crystal	system	theory	remark	result
fluorinated ZnO(10-10) (wurtzite, rearranged, with F) + 1.5 adsorbed HF per nm²	reaction HF(g) → HF(surface, split or whole), 1.34 nm² cell	RPBE//r2SCAN+rVV10	not checked against measurements; a rebuilt layer, which a real surface needn't reach	average ΔE of reaction over the coverage range from zero to the present coverage -0.23 eV; ΔE_r averaged over the coverage interval starting at 0.7 nm⁻² and ending at this coverage -0.19 eV
initially bare Si-Co-Si-trilayer-terminated CoSi2(111) after adsorption of 0.9 I per nm²	reaction I(g) → I(surface), 1.10 nm² cell	r2SCAN+rVV10	not checked against measurements	average ΔE of reaction over the coverage range from zero to the present coverage -2.71 eV